Simulation summary

Ru3O5F (No. 65)
functional: DFT-PBE
ΔH_f: -1.05 eV/atom

Ni4GaAl2Si (P4/mmm)
functional: DFT-r2SCAN
ΔH_f: -0.53 eV/atom

KPb5F11 (No. 38)
functional: DFT-r2SCAN
ΔH_f: -2.55 eV/atom

CeNi5 (No. 191)
functional: DFT-PBE
ΔH_f: -0.34 eV/atom
experiment: formation enthalpy -199 kJ/mol (CaCu5 type)

Zr3OsPt2Sn3 (No. 189)
functional: DFT-PBE
ΔH_f: -0.70 eV/atom

Cr(NH2)3 (No. 176)
functional: r2SCAN+rVV10
ΔH_f: -0.46 eV/atom

Tb3V2B10 (No. 191)
functional: DFT-PBE
ΔH_f: -0.62 eV/atom

ScTe2 (No. 205)
functional: DFT-PBE
ΔH_f: -0.84 eV/atom

Li4YF7 (No. 216)
functional: DFT-PBE
ΔH_f: -3.34 eV/atom

CdTi(BO3)2 (No. 176)
functional: DFT-r2SCAN
ΔH_f: -2.56 eV/atom

Na2BC3N3 (No. 189)
functional: DFT-r2SCAN
ΔH_f: -0.18 eV/atom

Cs3TaS4 (P213)
functional: r2SCAN+rVV10
ΔH_f: -1.52 eV/atom